First-principles data

When a surface O atom (bonded to Si, and to Hf of the adsorbate; 0.2 Å below the adsorbate-free surface's top heavy atom) beside the adsorbed product of the step O-H* + HfCp2Cl2 → O-Hf(C5H5)2Cl* + HCl on α-cristobalite SiO2(101) surface with 4.9 single silanol groups per nm² (adsorbed at a surface density of 0.61 × 10¹⁴ per cm²) is calculated with r2SCAN ΔSCF on r2SCAN+rVV10 geometries (remark: its lab check passed, but had no case like this; the product may have lower forms), the E_B(O 1s) (adsorbate-free surface E_vac = 0, calibrated to one experimental line) is 536.71 eV, the O 1s BE shift from the substrate signal is -1.26 eV, the O 1s CLS in the initial-state approximation, relative to the substrate peak is -0.44 eV and the O 1s XPS shift due to final-state effects, measured from the substrate's own peak is -0.82 eV.
When a surface O atom (bonded to H and Hf, and to Al of the adsorbate; donating an H bond to O; 1.1 Å below the adsorbate-free surface's top heavy atom) beside intact adsorbed AlMe2Cl on a-HfO2 (6.7 OH/nm²) (adsorbed at a surface density of 0.84 × 10¹⁴ per cm²) is calculated with PBEsol ΔSCF on r2SCAN+rVV10 geometries (remark: its lab check passed, but had no case like this; one small patch, and a learned potential made the glass), the E_B(O 1s) (adsorbate-free surface E_vac = 0, calibrated to one experimental line) is 536.14 eV and the O 1s BE shift from the substrate signal is 1.62 eV.
We ran r2SCAN ΔSCF on HSE06 geometries on the mean line of the regular O atoms inside the amorphous SiO2 in a stack of SiO2 (amorphous) on Ga2O3(-201) (β phase) (remark: one small model of the interface; includes this model's interface dipole) and found that its core-level O 1s binding energy (from the valence band maximum of β-Ga2O3, calibrated to one measured line) is 530.13 eV.
We ran PBEsol ΔSCF on r2SCAN+rVV10 geometries on an O atom (in CO; bonded to C) of the adsorbed product of the step Ru(dmbd)(CO)3 → Ru(dmbd)(CO)2* + CO* (dmbd = 2,3-dimethylbutadiene) on clean TiN(100) slab (adsorbed at a surface density of 0.86 × 10¹⁴ per cm²) (remark: its lab check passed, but had no case like this; the product may have lower forms) and found that its binding energy of the O 1s photoemission line (zero at the Fermi level, calibrated using one measured line) is 532.98 eV.